Calculated properties

PBEsol predicts that Pb2ZrO2Se2 (I4/mmm) (+2% [110] uniaxial strain) has a harmonic mean of the directional hole effective masses of 0.267 mₑ, a strain energy per atom of 5.018 meV atom⁻¹ and a longitudinal stress in uniaxial tension (+) or compression (−) of 3.969 GPa.
AM05 gives RbTaP2O8 (C2/m) (+1.5% [001] uniaxial strain) (remark: doubtful) a harmonic mean of the directional hole effective masses of 3.630 mₑ.